Calculated properties

At the rev-vdW-DF2 level, the surface dissociation step BBB* + * → B2* + B* on Al/Ir-terminated IrAl(110) (remark: not checked against measurements) shows a ΔE_rxn (species adsorbed separately) of 0.25 eV. At the r2SCAN level, tetragonal MoSi2 (space group I4/mmm) (C11b crystal, compressed along [110], cell otherwise free to relax) shows a change in volume when compressed to 0.8% strain of -0.6 %, a change in volume when compressed to 2% strain of -1.5 %, a change in volume when compressed to 4% strain of -2.9 %, a change in volume when compressed to 6% strain of -4.2 %, a change in volume when compressed to 8% strain of -5.4 % and a change in volume when compressed to 10% strain of -6.5 %. At the harmonic transition-state theory on RPBE//rev-vdW-DF2 level, the reaction AlH2(EtCp)* → AlH(EtCp)* + H* on Al/Ni-terminated NiAl(110) (remark: no saddle, as the path falls straight to the products) shows a log10 of the forward rate constant in s⁻¹ at 200 °C of 10.4, a log10 of the forward rate constant in s⁻¹ at 300 °C of 10.6, a log10 of the forward rate constant in s⁻¹ at 400 °C of 10.7, a log10 of the backward rate constant in site⁻¹ s⁻¹ at 300 °C and unit coverages of 10.9 and a common logarithm of the reaction probability per molecule striking the surface from the gas at 300 °C of 0.0. According to ωB97X-V, the transition state of the gas-phase ligand exchange MoCl5 + SiH2Cl2 → MoHCl4 + SiHCl3 (doublet path) has a modulus of the imaginary frequency ω‡ of 102 1/cm, a Mo–Si distance for the extra bond between the two reactants of 3.13 angstrom, a Mayer bond order (MBO) of the additional Mo–Si bond linking the reactants of 0.21, a Hirshfeld charge of the first reactant fragment of 0.03 e and an excess of spin-up over spin-down electrons on the first reactant's atoms of 1.01. According to HSE06 (relaxed in HSE06), a single N-for-O substitution in an amorphous oxide with cation composition In:Ga:Zn = 3:1:1 (at an O site with original In–O bond lengths of 2.03, 2.06 and 2.09 Å) (remark: a learned potential made the glass; not checked against measurements, and a related check on crystals missed; the RPA puts such levels lower in energy; one site in one model) has a transition level ε(-/+) measured down from the CBM of 0.22 eV. At the ωB97M-V//ωB97X-D3(BJ) level, the gas-phase dissociation Ta(NtBu)(NH2)⁻ → Ta(NtBu)⁻ + NH2 (remark: not checked against measurements) shows a dissociation energy at 0 K of 4.48 eV. At the rev-vdW-DF2 level, cyclo[C(CH2CH3)CH2CH2CH2CH2CH2] adsorbed on Ru(10-11) shows a shortest adsorbate-to-substrate C–Ru bond distance of 2.17 angstrom, a shortest adsorbate-to-substrate H–Ru bond distance of 1.80 angstrom, a r_max(C–C), adsorbate-internal bonds of 1.54 angstrom and a longest intra-adsorbate C-H bond length of 1.26 angstrom. At the scalar-relativistic ωB97M-V level, a pair of neutral As and Pt atoms in vacuum (lowest electronic state found, classical scattering, repulsive part of the potential, vs. center-of-mass energy) (remark: not checked against measurements) shows a transport cross-section σ_tr at E = 100 eV of 4.71 Å², a transport cross-section σ_tr at E = 300 eV of 3.12 Å², a transport cross-section σ_tr at E = 1000 eV of 1.77 Å² and a transport cross-section σ_tr at E = 3000 eV of 0.984 Å². At the rev-vdW-DF2 level, SiH2Br2 adsorbed on Si-terminated TaSi2(10-12) (remark: this method missed its lab check on binding energies; some starts fell apart, so it may be short-lived) shows a harmonic-oscillator adsorption free energy at 10 Pa, 200 °C of 0.28 eV, a harmonic-oscillator adsorption free energy at 10 Pa, 300 °C of 0.54 eV and a harmonic-oscillator adsorption free energy at 10 Pa, 400 °C of 0.80 eV. At the scalar-relativistic PBE0 level, a pair of neutral Sn and Os atoms in vacuum (lowest electronic state found, classical scattering, repulsive part of the potential, vs. center-of-mass energy) (remark: not checked against measurements) shows a transport cross-section σ_tr at E = 100 eV of 5.58 Å², a transport cross-section σ_tr at E = 300 eV of 3.65 Å², a transport cross-section σ_tr at E = 1000 eV of 2.10 Å² and a transport cross-section σ_tr at E = 3000 eV of 1.19 Å². According to harmonic transition-state theory on RPBE//rev-vdW-DF2, the reaction SiHCl* → SiH* + Cl* on Co/Si-terminated CoSi(100) has a log10 of the forward rate constant in s⁻¹ at 200 °C of 10.5, a log10 of the forward rate constant in s⁻¹ at 300 °C of 10.9, a log10 of the forward rate constant in s⁻¹ at 400 °C of 11.2 and a log10 of the backward rate constant in site⁻¹ s⁻¹ at 300 °C and unit coverages of 11.2. According to RPBE on rescaled PBEsol geometries, the (331) surface of NiSi2 (fluorite structure, unreconstructed, terrace ending in a whole Si-Ni-Si layer, vicinal to (111), second lowest-energy edge termination in PBEsol at midway chemical potentials, whose least coordinated atom is Ni with 4 neighbours, with 1 fewer Si atom per period than the crystal and its terraces would have) (remark: not checked against measurements) has an electron work function of 4.52 eV. According to r2SCAN, an In atom (neighbours O at 2.03, 2.09, 2.21 and 2.22 Å; nearest metal In at 3.04 Å; 2.26 Å from the defect) at an O vacancy (charge +1; the missing O was bonded to 4 In; nearest metals In at 2.2 Å, In at 2.3 Å, In at 2.5 Å, In at 2.5 Å and Ga at 3.5 Å) in reduced-density amorphous InGaZnO4 (ρ = 5.53 g cm⁻³) (remark: a learned potential made the glass; this form is never the stable one in HSE06) has a s contribution to the local spin moment in the PAW sphere of 0.049 electrons, a l = 1 projected spin population in the atom's PAW augmentation sphere of 0.039 electrons and a l = 2 spin population in the atom's PAW augmentation sphere of 0.010 electrons. At the harmonic transition-state theory on r2SCAN+rVV10//rev-vdW-DF2 level, Ti(HI)(NH)I3(ads) → Ti(NH)I3(ads) + HI(ads) on mixed-terminated (N/Ti) TiN(100) (remark: the same calculation in rev-vdW-DF2 missed its lab check on barriers; the barrier may be far too high, as the path may not begin at the reactant's lowest pose; only an estimate, as no saddle converged) shows a log10 of the forward rate constant in s⁻¹ at 200 °C of 2.7, a log10 of the forward rate constant in s⁻¹ at 300 °C of 4.3, a log10 of the forward rate constant in s⁻¹ at 400 °C of 5.4 and a log10 of the backward rate constant in site⁻¹ s⁻¹ at 300 °C and unit coverages of 3.0. According to PBEsol, randomly placed Si vacancies in CoSi2 (space group Fm-3m) (12.1 per 100 lattice sites, or 18% of the Si sites) (remark: the lattice partly rebuilt itself on relaxing; a cell changed shape, which a film might not allow; not fully relaxed) has a root-mean-square displacement of atoms from their ideal lattice positions of 0.59 angstrom and a largest principal strain against the perfect crystal at equal volume (in any cell, uncertain by up to 2 points) of 9.5 %. At the PBEsol level, wurtzite Al0.67Sc0.33N with In on 2.08% of the cation sites (stress-free, one quasi-random Al31Sc16InN48 cell, uniform polarization reversal through the layered hexagonal structure) (remark: the same calculation in r2SCAN+rVV10 missed its lab check; real films switch at far lower fields) shows an intrinsic coercive field from the maximum slope of the switching path, forward of 9.2 MV/cm and a homogeneous-switching coercive field from the path's steepest slope, backward of 9.1 MV/cm.